{"compound": "ScOBr on SnSe2", "method": "HSE06 with r2SCAN's spin-orbit shift", "theoretical band gap Eg of the bottom layer [eV]": 1.45, "theoretical band gap Eg of the top layer [eV]": 4.83}
{"compound": "ThIr5(10-10) [P6/mmm]/Ga2Te5(121) [I4/m] interface", "method": "r2SCAN+rVV10 with HSE06 band edges", "remark": "this method failed a lab check: a barrier's change between two metals on one substrate", "electron barrier height [eV]": 0.489, "hole barrier height [eV]": 1.01}